gas-phase reaction Pt(CH3)2(cod) + SiH2Cl2 → Pt(SiHCl2)(CH3)(cod) + CH4, cod: 1,5-cyclooctadiene / ωB97X-D3(BJ) / length of the new platinum–silicon bond in the first reaction product 2.28 Å / Mayer bond order (MBO) of the newly formed Pt–Si bond in the first product 0.92 / q_Pt (Hirshfeld, product 1) 0.25 e / d(H–C) of the new bond in the second product 1.10 Å / Mayer bond index for the H-C bond formed in the second product 1.00